Calculated properties

formula & space group & expt. & method & computed VBM–CBM gap [eV] \\
\hline
ordered Al$_{0.75}$Ga$_{0.25}$P & Cm & - & PBE+D3(BJ) & 1.7 \\
HfSiSn$_2$O$_8$ & Immm & - & PBE0@PBE & 4.4 \\
ordered Sn$_{0.375}$Ge$_{0.625}$S$_{0.5}$Se$_{0.5}$ & Pm & - & LDA & 0.8 \\
diamond (C) & - & band gap 5.48 eV (diamond, 298 K) & LAK & 4.7 \\